Simulation summary

Ag2SnCl6 in R-3, -3% biaxial strain in the (0001) plane, other dimensions held by r2SCAN+D3(BJ) (remark: doubtful) → longest Cl bond length in the first coordination shell 2.976 Å
LiCoC4O4 in #215 by PET-OMat-S (machine-learned potential) → mean atomic volume 17.9 Å^3/atom
Sc4As3S in #65 by DFT (PBEsol) → DOS within ~0.2 eV of EF 0.233 states/eV per atom, polycrystalline shear modulus in the Voigt-Reuss-Hill approximation 63.20 GPa, E_Hill 155.4 GPa, νH 0.230, longitudinal sound velocity vl (polycrystalline) 6.168 km/s, transverse elastic wave velocity in the polycrystal 3.653 km/s
La3TiSb5 in #193, -2% axial strain in the [11-20] direction by MS-PBEl (remark: doubtful) → DOS within ~0.4 eV of EF 0.403 states/eV per atom